Calculated properties

Q: What does r²SCAN+SOC give for the point defect Ga_{Zn}^{0} (14-fold site) in Pd4Zn2GaSn (space group #123) (32-atom cell) (remark: doubtful: the average over energy may be far from the value at the Fermi level itself, and can even change the other way)?
A: The density of states within about 0.4 eV of the Fermi level is 0.358 states/eV per atom.

Task: estimate the HSE06 result for La2PtAl (space group #160).
Answer: density of states within about 0.4 eV of the Fermi level 0.667 states/eV per atom

Task: estimate the BEEF-vdW result for IrNi6Cu (space group #123).
Answer: density of states within about 0.4 eV of the Fermi level 1.381 states/eV per atom, spin polarisation near the Fermi level -28.09 % and largest spin moment on one atom 0.631 μB

Task: estimate the MS1 result for the point defect Zn_{Ag} in SrAgVO4 (space group #11) (1 in 4) (remark: doubtful).
Answer: net spin moment of the cell 0.947 μB

Q: What does r2SCAN give for ordered Ga0.5Al0.5N (space group #33)?
A: The volume is 10.9 Å³/atom.

Q: What does r2SCAN give for majindeite (Mg2Mo3O8) (remark: doubtful: it includes the strain energy of another functional's geometry)?
A: The formation energy is -2.42 eV/atom.

Task: estimate the SevenNet-0 (machine-learned potential) result for La2Al2PbGe3 (space group P3m1).
Answer: shear modulus (Hill average) 8.67 GPa, Young's modulus (Hill average) 24.62 GPa, highest zone-centre vibration of the computed cell 235.3 cm⁻¹, energy of mixing from LaAlGe2 and LaAlPb2 in the P-3m1 structure 29.01 meV/atom, Poisson's ratio (Hill average) 0.420 and longitudinal speed of sound in a polycrystal 3.205 km/s

Q: What does mBEEF give for the (11-20) surface of Ga3AlAs3Sb (space group R3m) (10.2 Å film)?
A: The electron affinity is 4.29 eV.